Calculated properties

We ran rev-vdW-DF2 on GeC (P42/mnm) (at the lattice parameters of SiC) (remark: without LO-TO splitting) and found that its ω_max(Γ) is 981 cm-1.
When Pt2RbKCs2C4 (Cm) ((010) in-plane biaxial strain of -3%, no out-of-plane cell relaxation) is calculated with DFT (PBEsol) (remark: without LO-TO splitting), the ω_max(Γ) is 1927 cm-1.
When InNi2Ta (Fm-3m) is calculated with HSE06 hybrid DFT (remark: without LO-TO splitting), the ω_max(Γ) is 196 cm-1.
We ran r2SCAN meta-GGA on B2 InRh ((001) in-plane biaxial strain of -3%, no out-of-plane cell relaxation) (remark: without LO-TO splitting) and found that its ω_max(Γ) is 208 cm-1.
We ran r2SCAN meta-GGA on ScNb2Al (P4/mmm) (remark: without LO-TO splitting) and found that its ω_max(Γ) is 344 cm-1.
We ran r2SCAN meta-GGA on SnAuBa (P63/mmc) (+0.75% isotropic strain within the (11-20) plane) (remark: without LO-TO splitting) and found that its ω_max(Γ) is 150 cm-1.
We ran r2SCAN meta-GGA on Nb (Fddd) (at 6 GPa) (remark: without LO-TO splitting) and found that its ω_max(Γ) is 243 cm-1.
We ran HSE06 hybrid DFT on TiFeCoGa (F-43m) (remark: without LO-TO splitting) and found that its ω_max(Γ) is 304 cm-1.
We ran r2SCAN meta-GGA on Sc9Hf2Zr (Immm) (-2.25% uniaxial strain along [010]) (remark: without LO-TO splitting) and found that its ω_max(Γ) is 212 cm-1.
We ran MACE-MPA-0 (machine-learned potential) on AgPtZr4 (P4/mmm) (remark: without LO-TO splitting) and found that its ω_max(Γ) is 213 cm-1.
We ran r2SCAN meta-GGA on Ga3Rh6Zr2Hf (Immm) (under 5 GPa) (remark: without LO-TO splitting) and found that its ω_max(Γ) is 235 cm-1.
We ran r2SCAN meta-GGA on Be2HgCd2Se5 (R3m) (at the lattice parameters of Cd2HgBe2S5) (remark: without LO-TO splitting) and found that its ω_max(Γ) is 610 cm-1.
We ran EAM (force field) on CoNiZr4 (I422) (remark: without LO-TO splitting) and found that its ω_max(Γ) is 265 cm-1.
We ran r2SCAN meta-GGA on Al3BP3Sb (P3m1) (at 4 GPa) (remark: doubtful: the k-mesh, or the interpolation on it, may be too coarse; without LO-TO splitting) and found that its ω_max(Γ) is 562 cm-1.
We ran DFT (PBEsol) on Al3Co2Ag (P4/mmm) (remark: without LO-TO splitting) and found that its ω_max(Γ) is 374 cm-1.
When GaIn4P5 (I-4) is calculated with MACE-MPA-0 (machine-learned potential) (remark: without LO-TO splitting), the ω_max(Γ) is 326 cm-1.